Calculated properties

We ran DFT-r2SCAN on NbAl3 in I4/mmm (TiAl3-type (D022) structure, pulled in tension along [001] under a constant hydrostatic pressure of 8 GPa, other stresses allowed to relax, with stress and strain zeroed at the pressurized state) and found that its bond distance r_Nb–Al (bond with the largest elongation, ε_tensile = 0%) is 2.823 Å, its bond distance r_Nb–Al (bond with the largest elongation, ε_tensile = 1%) is 2.837 Å, its bond distance r_Nb–Al (bond with the largest elongation, ε_tensile = 2.5%) is 2.858 Å, its bond distance r_Nb–Al (bond with the largest elongation, ε_tensile = 5%) is 2.895 Å, its bond distance r_Nb–Al (bond with the largest elongation, ε_tensile = 7.5%) is 2.932 Å and its bond distance r_Nb–Al (bond with the largest elongation, ε_tensile = 10%) is 2.970 Å.